When Ni9Sn2Ge (P4/mmm) is calculated with r2SCAN, the shortest Ni–Ge distance is 2.48 Å, the nearest-neighbour spacing d(Ni–Ni) is 2.48 Å and the shortest Ni–Sn distance is 2.58 Å. When Sr2BiPuO6 (C2/m) is calculated with r2SCAN, the shortest Pu–O distance is 2.14 Å, the shortest Bi–O distance is 2.32 Å and the shortest Sr–O distance is 2.50 Å. When TiNbMo6 (P4/mmm) is calculated with r2SCAN, the nearest-neighbour spacing d(Mo–Mo) is 2.74 Å, the shortest Nb–Mo distance is 2.74 Å and the shortest Ti–Mo distance is 2.74 Å. When Pd2AuZn5 (I4/mmm) is calculated with r2SCAN, the shortest Pd–Zn distance is 2.62 Å, the shortest Au–Zn distance is 2.74 Å and the nearest-neighbour spacing d(Zn–Zn) is 2.74 Å. We ran r2SCAN on Ag4Au3In (C2/m) and found that its shortest Ag–Au distance is 2.90 Å and its shortest Au–In distance is 2.90 Å. When VFeCoGe (F-43m) is calculated with r2SCAN, the shortest Fe–Ge distance is 2.47 Å, the shortest V–Co distance is 2.47 Å and the shortest V–Fe distance is 2.47 Å. We ran r2SCAN on LaRhPdSnSb (P4/nmm) and found that its shortest Rh–Sb distance is 2.55 Å, its shortest Rh–Sn distance is 2.64 Å, its shortest Pd–Sb distance is 2.70 Å and its shortest La–Sb distance is 3.43 Å. When Li2Pb5Cl12 (C2/m) is calculated with r²SCAN+rVV10, the shortest Li–Cl distance is 2.41 Å and the shortest Pb–Cl distance is 2.79 Å. We ran r2SCAN on BaAgGa2Ge (Imm2) and found that its shortest Ga–Ge distance is 2.61 Å, its shortest Ag–Ga distance is 2.66 Å and its shortest Ba–Ge distance is 3.46 Å. When Ba4Cu3TiO9 (Pm-3n) is calculated with r²SCAN+U, the shortest Cu–O distance is 1.95 Å, the shortest Ti–O distance is 2.00 Å and the shortest Ba–O distance is 2.79 Å. We ran r2SCAN on Ta4FeZn (P4/mcc) and found that its nearest-neighbour spacing d(Fe–Fe) is 2.48 Å, its nearest-neighbour spacing d(Zn–Zn) is 2.48 Å and its shortest Ta–Fe distance is 2.60 Å. We ran r²SCAN+rVV10 on Rb2MnHf2Se6 (C2/m) and found that its shortest Hf–Se distance is 2.67 Å, its shortest Mn–Se distance is 2.72 Å and its shortest Rb–Se distance is 3.37 Å. We ran r2SCAN on Sr4InSi3 (Pmm2) and found that its nearest-neighbour spacing d(Si–Si) is 2.56 Å, its shortest In–Si distance is 2.70 Å, its shortest Sr–Si distance is 3.28 Å and its shortest Sr–In distance is 3.35 Å. When Cs3SrAg2(SCN)7 (I-42m) is calculated with r2SCAN, the shortest C–N distance is 1.17 Å, the shortest C–S distance is 1.64 Å, the shortest Ag–S distance is 2.54 Å, the shortest Sr–N distance is 2.72 Å, the shortest Cs–N distance is 3.20 Å and the shortest Cs–C distance is 3.66 Å. We ran r2SCAN on CsTl2Sc3F12 (R-3m) and found that its shortest Sc–F distance is 1.98 Å, its shortest Tl–F distance is 2.51 Å and its shortest Cs–F distance is 2.99 Å. We ran r2SCAN on Bi(TeO3)F (Pca21) and found that its shortest Te–O distance is 1.89 Å, its shortest Bi–O distance is 2.24 Å and its shortest Bi–F distance is 2.33 Å. We ran r2SCAN on Sc2TiZnO (P4/mmm) and found that its shortest Ti–O distance is 2.08 Å, its shortest Sc–O distance is 2.16 Å and its shortest Sc–Zn distance is 3.00 Å. When ScHf3C4 (P2/c) is calculated with r2SCAN, the shortest Hf–C distance is 2.29 Å and the shortest Sc–C distance is 2.34 Å. We ran r2SCAN on RhPt6Sb (P4/mmm) and found that its nearest-neighbour spacing d(Pt–Pt) is 2.77 Å, its shortest Rh–Pt distance is 2.77 Å and its shortest Pt–Sb distance is 2.82 Å. We ran r2SCAN on Mo4P3 (Pnma) and found that its shortest Mo–P distance is 2.38 Å. When HfTaSi2As2 (P4mm) is calculated with r2SCAN, the nearest-neighbour spacing d(Si–Si) is 2.50 Å, the shortest Ta–Si distance is 2.69 Å, the shortest Ta–As distance is 2.71 Å and the shortest Hf–As distance is 2.72 Å. When SrSi23 (Pm-3n) is calculated with r2SCAN, the nearest-neighbour spacing d(Si–Si) is 2.32 Å and the shortest Sr–Si distance is 3.26 Å. When Cu3O2(AsO4) (Cmc2_1) is calculated with r2SCAN, the shortest As–O distance is 1.68 Å and the shortest Cu–O distance is 1.82 Å. We ran r²SCAN+rVV10 on C18H16FNO (P21) and found that its shortest C–H distance is 1.08 Å, its nearest-neighbour spacing d(C–C) is 1.34 Å, its shortest C–F distance is 1.35 Å and its shortest O–N distance is 1.44 Å.